Calculated properties

HSE06 (partly with r2SCAN force constants) + T-matrix and Boltzmann transport run on MgO (Fm-3m), Ba on Mg's site, neutral, 1e20 defects/cm³, 300 K, relaxation-time approximation (remark: the same calculation in r2SCAN missed its lab check) finished: upper cutoff frequency for 50% of the cumulative phonon thermal conductivity = 6.2 THz, phonon MFP at 50% thermal conductivity accumulation = 21 nm